Simulation summary

1. amorphous Ga-Zn-O with Ga:Zn = 1:1, O atom (neighbours Ga at 1.83 Å (which has 4 O), Ga at 1.94 Å (5 O), Ga at 2.00 Å (5 O)), pristine structure from quench run 1, 1 eV line broadening, absolute energy scale set by the measured peak of ZnO: LAK with a full core hole on r²SCAN geometries (remark: such values missed their lab check; a learned potential made the glass) O K-edge XANES onset energy at σ = 0.25 Mb 532.42 eV, E_centroid (O K-edge XAS, 528–548 eV) 539.11 eV, photon energy of the 1st of 3 absorption maxima at the oxygen K edge 534.0 eV, energy of the 2nd of 3 peaks in the O K-edge XANES 541.2 eV, O K-edge XANES peak position (peak 3 of 3) 546.8 eV